Simulation summary

| crystal | system | method | remark | O 1s BE shift (initial state only) vs. mean O BE of the defect-free film [eV] | initial-state ΔBE(O 1s) vs. the same atom without the defect [eV] |
|---|---|---|---|---|---|
| a-In–Ga–Zn–O with cation ratio In:Ga:Zn = 1:1:2 | O atom (neighbours Ga at 1.84 Å (which has 4 O), Zn at 1.95 Å (4 O), In at 2.04 Å (5 O); 2.58 Å from the defect) at interstitial H (charge -1; as H on metal; nearest metals Zn at 1.7 Å, Ga at 1.7 Å, Zn at 2.6 Å, Ga at 3.2 Å and In at 3.3 Å) | r2SCAN | not checked against measurements; a learned potential made the glass; usually not the lowest form at this charge; includes a lasting rearrangement of the glass; without the cell's charged background, about 0.2 eV higher per unit of positive charge; with the core hole its sign may differ | -1.02 | -0.88 |
| amorphous GaZnO_x (Ga/Zn = 2/1) | O atom (bonded to 2 Ga and 1 Zn; to 2 Ga and 2 Zn without the defect; 2.87 Å from the defect) at an O vacancy (charge +2; the missing O was bonded to 3 Ga; nearest metals Ga at 2.7 Å, Ga at 2.7 Å, Ga at 3.3 Å, Zn at 3.3 Å and Ga at 3.3 Å) | r2SCAN | not checked against measurements; a learned potential made the glass; without the cell's charged background, about 0.2 eV higher per unit of positive charge; with the core hole its sign may differ | -0.05 | -0.38 |
| amorphous InGaO_x (In/Ga = 3/1) | O atom (bonded to 1 In and 2 Ga; 2.91 Å from the defect) at an O vacancy (charge +2; the missing O was bonded to 3 In and 1 Ga; nearest metals In at 2.1 Å, Ga at 2.4 Å, In at 2.5 Å, In at 2.7 Å and Ga at 3.3 Å) | r2SCAN | not checked against measurements; a learned potential made the glass; without the cell's charged background, about 0.2 eV higher per unit of positive charge; with the core hole its sign may differ | -0.17 | -0.02 |
| a-In–Ga–Zn–O with cation ratio In:Ga:Zn = 1:2:1 | O atom (bonded to 2 Ga and 1 Zn; 3.40 Å from the defect) at interstitial H (charge -1; as a hydroxyl; nearest metals Ga at 2.4 Å, Zn at 2.6 Å, In at 3.0 Å, Ga at 3.1 Å and Ga at 3.5 Å) | r2SCAN | not checked against measurements; a learned potential made the glass; it may ionize in a larger cell; metals trap two of the electrons, and in HSE06 such forms are almost never as stable as charge +1; without the cell's charged background, about 0.2 eV higher per unit of positive charge; with the core hole its sign may differ | -0.25 | -0.09 |
| amorphous In-Zn oxide (In:Zn = 1:1) | O atom (bonded to 3 In and 1 Zn; 2.67 Å from the defect) at an O vacancy with one H 2.0 Å away (charge -1; as H on metal; the missing O was bonded to 1 In and 3 Zn; the metals nearest to the vacant site are In at 1.6 Å, Zn at 1.9 Å, Zn at 2.1 Å, Zn at 2.6 Å and Zn at 3.3 Å) | r2SCAN | not checked against measurements; a learned potential made the glass; it may ionize in a larger cell; metals trap two of the electrons, and in HSE06 such forms are almost never as stable as charge +1; without the cell's charged background, about 0.2 eV higher per unit of positive charge; with the core hole its sign may differ | 0.21 | -0.14 |
| a-In–Ga–Zn–O with cation ratio In:Ga:Zn = 1:4:1 | O atom (bonded to 1 In, 1 Ga and 1 Zn; 3.43 Å from the defect) at an O vacancy (charge +2; the missing O was bonded to 1 In and 2 Ga; nearest metals Ga at 2.6 Å, In at 2.6 Å, Ga at 2.8 Å, Ga at 3.0 Å and Ga at 3.2 Å) | r2SCAN | not checked against measurements; a learned potential made the glass; without the cell's charged background, about 0.2 eV higher per unit of positive charge; with the core hole its sign may differ | -0.07 | 0.35 |
| amorphous InGaO_x (In/Ga = 1/5) | O atom (bonded to 3 Ga; 2.42 Å from the defect) (the higher in shift of 2 such) at an O vacancy with two H 4.2 and 7.2 Å away (charge +2; as one H on metal and a hydroxyl; the missing O was bonded to 3 Ga; the metals nearest to the vacant site are Ga at 1.9 Å, Ga at 2.2 Å, Ga at 2.3 Å, Ga at 3.0 Å and Ga at 3.0 Å) | r2SCAN | not checked against measurements; a learned potential made the glass; without the cell's charged background, about 0.2 eV higher per unit of positive charge; with the core hole its sign may differ | 0.52 | -0.24 |
| amorphous InZnO_x (In/Zn = 1/5) | O atom (of a hydroxyl; neighbours Zn at 1.99 Å (which has 4 O), Zn at 2.15 Å (4 O), Zn at 2.18 Å (5 O); H at 0.997 Å; 1.0 Å from the defect) at interstitial H (charge +1; as a hydroxyl; nearest metals Zn at 2.2 Å, Zn at 2.4 Å, Zn at 2.6 Å, Zn at 2.7 Å and In at 2.8 Å) | r2SCAN | not checked against measurements; a learned potential made the glass; without the cell's charged background, about 0.2 eV higher per unit of positive charge; with the core hole its sign may differ | 0.77 | 1.18 |
| amorphous InZnO_x (In/Zn = 1/2) | O atom (bonded to 2 In and 2 Zn; 3.50 Å from the defect) at an O vacancy holding two H (charge 0; as two H on metals; the missing O was bonded to 1 In and 3 Zn; nearest metals Zn at 1.8 Å, In at 1.8 Å, Zn at 2.2 Å, Zn at 2.7 Å and In at 3.2 Å) | r2SCAN | not checked against measurements; a learned potential made the glass; with the core hole its sign may differ | 0.44 | 0.07 |
| amorphous Ga2O3 | O atom (bonded to 3 Ga; to 4 Ga without the defect; 2.73 Å from the defect) at an O vacancy (charge 0; the missing O was bonded to 3 Ga; nearest metals Ga at 1.6 Å, Ga at 1.7 Å, Ga at 1.8 Å, Ga at 3.2 Å and Ga at 3.4 Å) | r2SCAN | not checked against measurements; a learned potential made the glass; with the core hole its sign may differ | -0.35 | -0.07 |
| amorphous Ga-Zn oxide (Ga:Zn = 1:5) | O atom (bonded to 1 Ga and 2 Zn; 3.10 Å from the defect) at an O vacancy holding two H (charge 0; as two H on metals; the missing O was bonded to 1 Ga and 3 Zn; nearest metals Ga at 1.8 Å, Zn at 2.0 Å, Zn at 2.7 Å, Zn at 2.8 Å and Zn at 3.1 Å) | r2SCAN | not checked against measurements; a learned potential made the glass; with the core hole its sign may differ | -0.28 | 0.22 |
| amorphous In-Ga-Zn oxide (In:Ga:Zn = 2:3:1) | O atom (bonded to 3 In; 3.57 Å from the defect) at an O vacancy (charge 0; the missing O was bonded to 2 In and 1 Ga; nearest metals Ga at 1.5 Å, In at 1.7 Å, In at 2.5 Å, Ga at 2.8 Å and Zn at 3.1 Å) | r2SCAN | not checked against measurements; a learned potential made the glass; with the core hole its sign may differ | -0.68 | -0.28 |